First-principles data

* amorphous In-Zn oxide (In:Zn = 1:2), O atom (bonded to 4 Zn at 1.93 to 2.02 Å), defect-free, quenched sample 3: HSE06 on r2SCAN geometries (remark: such values missed their lab check; a learned potential made the glass) quadrupole coupling C_Q of ¹⁷O 1.95 MHz
* Ru(10-11) with one Ru atom 2.3 Å below the surface replaced by Zn: rev-vdW-DF2 height of Zn above the clean surface's top atoms -2.34 Å, displacement of Zn from the lattice site 0.06 Å, distance from Zn to the nearest Ru 2.64 Å, Bader charge of Zn 0.33 e, largest displacement of a host atom 0.05 Å
* a-InGaO (In:Ga = 2:1), O atom (bonded to 3 In; 3.31 Å from the defect) at an O vacancy (charge +2; the missing O was bonded to 1 In and 2 Ga; nearest metals Ga at 2.6 Å, In at 2.7 Å, In at 2.9 Å, Ga at 2.9 Å and Ga at 3.5 Å): DFT-r2SCAN (remark: such values missed their lab check; a learned potential made the glass; includes a lasting rearrangement of the glass) quadrupole coupling C_Q of ¹⁷O 5.20 MHz, field-gradient asymmetry η 0.74
* the product complex of the gas-phase abstraction Ni(tmeda)Cl2 + O → Ni(CH3N(CH3)CH2CHN(CH3)CH3)Cl2 + OH, triplet; tmeda: tetramethylethylenediamine: ωB97X-D3(BJ) entropy at 298 K and 1 bar relative to the separated reactants -108.2 J/(mol K), Ni-O distance (additional bond between the two reactants) 1.92 Å, Ni-O Mayer bond order (additional bond between the two reactants) 0.64, total Hirshfeld charge on the first reactant's atoms 0.44 e, net spin population on the first reactant's atoms 1.94
* amorphous Y2Si2O7, reaction Si-O + NH3 → Si-NH2 + H-O of one molecule with one Si-O bond, at one 1.61 Å bond picked for a low transition state, with the attacked Si bonded to 4 O, and the leaving O to 1 Si and 2 Y at angles of 120° and 130° to the bond, with the molecule beside it, before it reacts: r2SCAN+rVV10 (remark: a learned potential made the glass; other bonds change too) distance from the attacked Si to the leaving O 1.61 Å, distance from the attacked Si to the molecule's N 3.01 Å, distance from the molecule's N to the transferred H 1.02 Å, distance from the leaving O to the transferred H 1.99 Å
* gallium mononitride (P63mc), substitutional Co on the Ga site at a mixed-type threading dislocation with b = a + c, 1/3⟨11-23⟩ dislocation on (1-100), line parallel to [0001], energetically preferred core among those found, defect–defect distance along the line 10.4 Å: DFT-r2SCAN (remark: this method missed its lab check in Si; an electronic state is unsure; may not be converged with the cell's size) binding energy to the dislocation (positive if they attract, Fermi level at mid-gap, charge 0 at the core and -1 in the bulk) 1.48 eV, binding energy to the dislocation (positive if they attract, charge +1) 1.82 eV, binding energy to the dislocation (positive if they attract, charge 0) 1.40 eV, binding energy to the dislocation (positive if they attract, charge -1) 1.03 eV
* gaseous Zr(NHMe)(NMe2)3, name: tris(dimethylamido)(methylamido)zirconium: binary-encounter-Bethe (BEB) theory on Hartree-Fock orbitals with an ωB97M-V threshold (remark: not checked against measurements) total electron-impact ionization cross section at 50 eV 30.8 Å², total electron-impact ionization cross section at 70 eV 32.8 Å², total electron-impact ionization cross section at 100 eV 32.2 Å², total electron-impact ionization cross section at 200 eV 25.7 Å², total electron-impact ionization cross section at 500 eV 15.1 Å², total electron-impact ionization cross section at 1000 eV 9.19 Å²
* decomposition of adsorbed Hf(NH2)Br3 to adsorbed HfBr3 and adsorbed NH2 on Hf/N-terminated HfN(100): RPBE//rev-vdW-DF2 (remark: this method puts whole depositions too far uphill) reaction energy (each species adsorbed separately) 1.26 eV
* Sc-doped Σ11 (332)[1-10] symmetric tilt grain boundary in bcc Mo, area per solute atom of 0.93 nm²: DFT-r2SCAN (remark: not checked against measurements) free-surface segregation energy from a substitutional site in bulk Mo (negative if bound) (solute left where the cleavage finds it) -0.92 eV
* polar orthorhombic (Pca21) ZrO2 with Sc on 12.5% of the cation sites and compensating vacancies on 3.12% of the O sites, (001) layer biaxially strained by -2%, one Zr28Sc4O62 quasirandom cell, no configurational averaging: DFT-r2SCAN (remark: not checked against measurements; the polar phase is strongly distorted) lattice constant a 5.146 Å, lattice constant b 4.972 Å, lattice constant c 5.173 Å
* tantalum(III) nitride (P-6m2), vacancy-assisted In migration, substitutional on the N site, paired with V_N: optB86b-vdW on r2SCAN geometries (remark: not checked against measurements; may not be converged with the cell's size; a structure wasn't relaxed in its final electronic state) solute-vacancy binding energy (positive if they attract) 0.90 eV
* gaseous Rh(OH)2F4: PBE0-D3(BJ)//ωB97X-D3(BJ) (remark: the doublet is spin-contaminated, so the true gap may be twice this) energy of the doublet relative to the quartet 21.0 kJ/mol
* one additional F atom incorporated in an amorphous Cu50Ta50 matrix, energetically most favourable site in one cell, with tantalum neighbours 2.14, 2.15, 2.23 and 2.26 Å away, ZPVE omitted: PBEsol on rescaled r2SCAN geometries (remark: not checked against measurements; a learned potential made the glass) solution energy at the most stable site (per atom, from F2 gas) -2.32 eV
* zinc-blende aluminium arsenide (F-43m), Al antisite on the As site (Al_As), M_tot = 2 μ_B at q = 0, M_tot = 1 μ_B at q = -1: HISS mass-weighted displacement ΔQ between the charge states (0/-1) 2.04 amu^½ Å, largest displacement of an atom between the charge states (0/-1) 0.14 Å
* IGZO (R3m), Re substituting for In (Re_In), 300 K, relaxation time approx., ordered approximant, 1e20 defects/cc, each with charge +1 and 3 unpaired e⁻, excl. free-carrier scattering: r2SCAN + T-matrix and Boltzmann transport (remark: this method missed its lab check on dopants that give free carriers; the defect's scattering is probably a little low; leaves out scattering by the defect's spin or reorientation; the real, disordered material conducts heat much less well) phonon frequency (below which 50% of the heat is carried) 1.7 THz, phonon mean free path (below which 50% of the heat is carried) 170 nm
* ZrSi2 (Cmcm), free-standing 0.84 nm diameter [001] nanowire, 12 atoms per repeat, as Zr4Si8: RPBE on rescaled r2SCAN geometries density of states at the Fermi level 0.735 states/(eV atom)
* COH* → CO* + H* on Si-terminated HfSi(210) (b < c < a): rev-vdW-DF2 (remark: not checked against measurements) reaction energy (each species adsorbed separately) -0.74 eV
* one adsorbed Os atom on an Ti(0001) substrate: DFT-PBEsol (remark: the same calculation in r2SCAN+rVV10 missed its lab check on metal adatoms; the program warned about an electronic state) adsorption energy from the free atom (negative if bound) -9.066 eV
* 4H-carborundum, Cl–P complex (Cl_C–P_C), 4H polytype, charge -1, spin 1/2, on the hexagonal site of C and the quasi-cubic site of C, about C1 symmetry, nucleus: C with 4 Si at 1.83 to 1.89 Å, 1.83 Å from the atom with the most spin: DFT-HSE06 (remark: probably depends on the cell's size) principal ¹³C hyperfine value (smallest in size) 27.5 MHz, principal ¹³C hyperfine value (middle in size) 27.9 MHz, principal ¹³C hyperfine value (largest in size) 33.4 MHz, core-polarization part of the isotropic ¹³C hyperfine coupling -0.29 MHz
* amorphous In2O3, In atom (bonded to 6 O; 3.38 Å from the defect) at interstitial H (charge -1; as a hydroxyl; nearest metals In at 2.3 Å, In at 2.6 Å, In at 2.7 Å, In at 2.9 Å and In at 3.0 Å): DFT-r2SCAN (remark: not checked against measurements; a learned potential made the glass; metals trap two of the electrons, and in HSE06 such forms are almost never as stable as charge +1; includes a lasting rearrangement of the glass; without the cell's charged background, about 0.2 eV higher per unit of positive charge; with the core hole its sign may differ) initial-state In 1s binding-energy shift (relative to its element's mean in the defect-free film) 0.25 eV, initial-state In 1s binding-energy shift (relative to the same atom without the defect) 0.02 eV
* amorphous In-Ga-Zn oxide (In:Ga:Zn = 2:3:1), O atom (bonded to 1 In, 1 Ga and 2 Zn; 2.91 Å from the defect) at an O vacancy (charge 0; the missing O was bonded to 2 Ga and 1 Zn; nearest metals Ga at 0.9 Å, Ga at 2.0 Å, Zn at 2.2 Å, Zn at 2.9 Å and Ga at 3.2 Å): DFT-r2SCAN (remark: not checked against measurements; a learned potential made the glass; includes a lasting rearrangement of the glass; with the core hole its sign may differ) initial-state O 1s binding-energy shift (relative to its element's mean in the defect-free film) 0.12 eV, initial-state O 1s binding-energy shift (relative to the same atom without the defect) 0.12 eV
* amorphous In-Ga-Zn-O (In:Ga:Zn = 4:1:1), In atom (with a share of the trapped electrons; neighbours O at 2.08, 2.15 and 2.16 Å; nearest metal Zn at 2.74 Å; 1.78 Å from the defect) at an O vacancy with one H 4.2 Å away (charge -1; as H on metal; the missing O was bonded to 1 In and 2 Ga; the metals nearest to the vacant site are Zn at 1.7 Å, In at 1.8 Å, In at 2.3 Å, In at 2.4 Å and Ga at 3.5 Å): LAK on r2SCAN geometries (remark: such values missed their lab check, which had only other elements; a learned potential made the glass; metals trap two of the electrons, and in HSE06 such forms are almost never as stable as charge +1) quadrupole coupling C_Q of ¹¹⁵In -314 MHz, field-gradient asymmetry η 0.51
* monolayer α-In2Se3-type Al2SeTe2 whose planes run Se, Al, Te, Al, Te from the bottom, polar phase with the 4-coordinated metal on the bottom, coherent switching at fixed cell from the state with the 4-fold metal below and 6-fold above, s: path length over all atoms: r2SCAN+rVV10 (remark: not checked against measurements) energy relative to the start at s = 2.9 Å 151.4 meV per 5-atom cell, energy relative to the start at s = 3.31 Å 159.4 meV per 5-atom cell, energy relative to the start at s = 3.61 Å 152.6 meV per 5-atom cell, energy relative to the start at s = 3.9 Å 135.8 meV per 5-atom cell, energy relative to the start at s = 4.24 Å 111.1 meV per 5-atom cell, energy relative to the start at s = 4.54 Å 92.9 meV per 5-atom cell
* interstitial H near the interface of pseudomorphic Ge on Si(001), 5.8 Å deep on the Ge side of interface 1, 2 Ge bonds for q = +1, 1 Ge bonds for q = -1, EF = E_VBM(Ge), μ from H2 molecules: DFT-r2SCAN (remark: one site in one model; not checked against measurements) formation energy (charge +1) 1.92 eV, formation energy (charge -1) 1.57 eV